{"compound": "clean (10-10) facet of wurtzite-structure ZnO", "system": "ligand transfer O* + Hhfac → O-H* + hfac*, which hands hfac to a top Zn atom (originally bonded to 3 O), lateral cell area of 1.34 nm²", "method": "r2SCAN+rVV10", "remark": "the saddle covers only a later part of the step; the saddle may be that of another motion", "net Bader charge on the reacting Zn atom at the saddle point [e]": 1.36, "net Bader charge on the reacting H atom at the saddle point [e]": 0.60}